DFT results

Compound & Symmetry & System & Theory & Remark & Result \\
\hline
L21 AlMn$_{2}$Ti & - & - & WC & doubtful & density of states within about 0.2 eV of the Fermi level 0.578 states/eV per atom; mean Fermi velocity 1.700 10⁵ m/s; spin polarisation near the Fermi level -87.39 %; largest spin moment on one atom 1.812 μB \\
AuMn$_{2}$C & R$\bar{3}$m, rhombohedral & - & DFT-HSE06 & - & density of states within about 0.2 eV of the Fermi level 0.308 states/eV per atom; spin polarisation near the Fermi level -42.20 %; largest spin moment on one atom 2.991 μB \\
Al$_{2}$CuCoRu$_{2}$ & P4/mmm, tetragonal & - & WC & - & density of states within about 0.2 eV of the Fermi level 1.073 states/eV per atom \\
Cr2Rh3Pt4 & C2/m & (001) surface, 15.3 Å film & DFT-r2SCAN & not the ground state; doubtful & density of states within about 0.2 eV of the Fermi level 1.103 states/eV per atom; spin polarisation near the Fermi level 35.44 %; largest spin moment on one atom 3.215 μB \\
ZrCr$_{2}$S$_{4}$ & C2/m, monoclinic & (001) surface plane, thickness t = 16.2 Å & DFT (LDA) & - & density of states within about 0.2 eV of the Fermi level 0.540 states/eV per atom; spin polarisation near the Fermi level 26.60 %; largest spin moment on one atom 2.893 μB \\
Ni$_{4}$Pd$_{3}$Co & I4/mmm, tetragonal & (100) surface plane, thickness t = 5.5 Å & DFT-HSE06 & doubtful: the cells may be in different spin or electronic states, so their differences needn't come from the stated change & density of states within about 0.2 eV of the Fermi level 0.316 states/eV per atom; spin polarisation near the Fermi level -37.36 %; largest spin moment on one atom 2.376 μB \\
Cu$_{8}$Sb & I4/mmm, tetragonal & - & r2SCAN+SOC & - & density of states within about 0.2 eV of the Fermi level 0.327 states/eV per atom \\
SnIrY & Pnma, orthorhombic & (001) surface plane, thickness t = 4.0 Å & DFT-PBEsol & - & density of states within about 0.2 eV of the Fermi level 0.365 states/eV per atom \\
ScY$_{3}$Mg$_{2}$ & P4/mmm, tetragonal & - & DFT-r2SCAN & - & density of states within about 0.2 eV of the Fermi level 1.329 states/eV per atom \\
Cu$_{2}$Au$_{3}$ & I4/mmm, tetragonal & - & DFT-HSE06 & - & density of states within about 0.2 eV of the Fermi level 0.230 states/eV per atom \\
WOF$_{3}$ & Cmcm, orthorhombic & two-dimensional (2D) nanosheet, number of layers: 1 & r2SCAN+rVV10 & - & density of states within about 0.2 eV of the Fermi level 0.753 states/eV per atom \\
MoV$_{2}$Nb & P4/mmm, tetragonal & (110) surface plane, thickness t = 8.7 Å & r2SCAN+SOC & - & density of states within about 0.2 eV of the Fermi level 1.125 states/eV per atom \\
CaSc4Zn5 & P4/mmm & (110) surface, 4.7 Å film & DFT (LDA) & - & density of states within about 0.2 eV of the Fermi level 1.431 states/eV per atom \\
Rh5Co & P-3m1 & (10-10) surface, 9.2 Å film & DFT-PBEsol & - & density of states within about 0.2 eV of the Fermi level 1.542 states/eV per atom; spin polarisation near the Fermi level -7.88 %; largest spin moment on one atom 1.789 μB \\
SnAgDy & P6$_{3}$mc, hexagonal & (10$\bar{1}$0) surface plane, thickness t = 4.1 Å & DFT-PBEsol & doubtful & density of states within about 0.2 eV of the Fermi level 3.311 states/eV per atom \\
AgMg$_{2}$Sr & Cmcm, orthorhombic & - & DFT-r2SCAN & - & density of states within about 0.2 eV of the Fermi level 0.529 states/eV per atom \\